{"compound": "ordered Si0.5Ge0.5", "space_group": "P21, No. 4", "system": "-3% uniaxial strain along [100], other dimensions held", "method": "MGGAC", "calculated band gap [eV]": 1.50, "experiment": "Si0.5Ge0.5 (alloy, amorphous): optical gap 1.43 eV (film, hydrogenated a-Si,Ge:H, about 50 at.% Ge, magnetron sputtered, Tauc plot)"}
{"compound": "lithium nitride", "space_group": "Pm-3m, No. 221", "system": "-2% uniaxial strain along [001]", "method": "BEEF-vdW", "energy relative to the unstrained cell [meV/atom]": 2.507, "uniaxial stress, positive in tension [GPa]": -2.617}
{"compound": "GeS2Se2Si", "space_group": "Imma, No. 74", "method": "SOGGA", "remark": "doubtful", "mean electronic relative permittivity": 5.693, "long-wavelength refractive index (mean over directions)": 2.386}
{"compound": "La2O6VZn", "space_group": "R-3, No. 148", "method": "r²SCAN+D3(BJ)", "formation energy [eV/atom]": -3.08}
{"compound": "In2SnI4", "space_group": "C2/m", "system": "at 1.5 GPa", "method": "PET-OMAD-S (machine-learned potential)", "volume [Å³/atom]": 34.0}
{"compound": "AgB2CuS2Se2", "space_group": "C2, No. 5", "method": "DFT-PBEsol", "mean electronic relative permittivity": 9.260, "long-wavelength refractive index (mean over directions)": 3.043}
{"compound": "BeGaAlTe4", "space_group": "I-4", "method": "DFT-PBEsol", "remark": "without LO-TO splitting", "highest zone-center phonon frequency [cm-1]": 466}
{"compound": "As4GaIn4Sb", "space_group": "R3m, No. 160", "method": "DFT-HSE06", "calculated smallest direct gap [eV]": 0.277}